Within optB88-vdW, the Sn_Ge defect (site 3 of 4) in Ge2Si (P-1) (site fraction 1/16) (remark: doubtful) is found to have a ΔE_sub of 0.44 eV.

A sheet of Hf2PS2Cl (Pm) (1 layer) was studied in optB86b-vdW (remark: doubtful), where its electron affinity (EA) equals 5.27 eV.

Within GGA-PBE, Cu2CaO2 (I4_1/amd) is found to have a calculated widest band gap in the vicinity of the Fermi level of 1.555 eV and a calculated electronic gap between occupied and empty levels of 1.555 eV.

Within PET-OMat-S (machine-learned potential), the (110) surface of HgTe (F-43m) (11.5 Å film) is found to have a surface energy σ of 0.10 J/m^2.